cobalt phosphoselenide in Pbca, no. 61; r²SCAN+rVV10; bulk elastic modulus: 143 GPa
Ta$_3$W$_4$ in I4/mmm, no. 139; DFT (r2SCAN); bulk elastic modulus: 266 GPa
Fe$_2$VSe$_3$ in Cmcm, no. 63; DFT (r2SCAN); bulk elastic modulus: 83 GPa
Sr$_2$La$_2$O$_5$ in Cmce, no. 64; r²SCAN+rVV10; bulk elastic modulus: 114 GPa